When an O vacancy near the interface of SiO2 on Si0.75Ge0.25(001) strained to Si (0.1 Å into the amorphous SiO2 from interface 1, total charge +1, reaction: Si-H-Si → Si-Si + H on a nearby anion) is calculated with HSE06 (remark: one path at one site in one model; more than one step, with one saddle converged; not checked against measurements), the Ea,fwd is 1.86 eV and the reverse energy barrier is 1.13 eV.

We ran HSE06 on a gallium dangling bond back-bonded to three nitrogen atoms near the interface of SiO2 on polar Al0.25Ga0.75N faces (0.6 Å into the Al0.25Ga0.75N from interface 1, the metal face, (0001), of Al0.25Ga0.75N against SiO2, total charge 0, reaction: among the atoms of Ga-H + HCl, a step that breaks Ga-O, Ga-H and Cl-H and forms Al-Cl and H-H) (remark: one path at one site in one model; a more direct path may be much lower; an end point may not be fully relaxed; may include a change elsewhere in the stack; the climb out of an intermediate well exceeds this barrier; more than one step, with one saddle converged; not checked against measurements) and found that its Ea,fwd is 0.12 eV.